Calculated properties

crystal  case  method  remark  result
adsorbed WCl6 on amorphous SiO2 at an OH coverage of 4.1 groups per nm²  coverage 0.69 per nm², intact  r2SCAN+rVV10  one small patch, and a learned potential made the glass; the surface is metastable, as it has a lower form  adsorbate net charge from Bader analysis 0.03 e; E_vac(after adsorption) − E_vac(before adsorption) -0.07 eV
atomic F adsorbed on Ru(0001) precovered with 11.8 O per nm²  1.02 nm² cell  rev-vdW-DF2  -  q_ads (Bader) -0.57 e; Δφ on adsorption 0.35 eV; highest adsorbate normal-mode frequency (harmonic approximation) 509 cm-1
NH2NH on Cl-precovered Rh(111) (4.0 Cl/nm²)  1.01 nm² cell  rev-vdW-DF2  -  q_ads (Bader) -0.10 e; Δφ on adsorption -0.56 eV; highest adsorbate normal-mode frequency (harmonic approximation) 3338 cm-1
benzene adsorbed on bare NiAl(110)  coverage 1.08 per nm², intact  r2SCAN+rVV10  -  adsorbate net charge from Bader analysis -0.01 e; ΔΦ -0.41 eV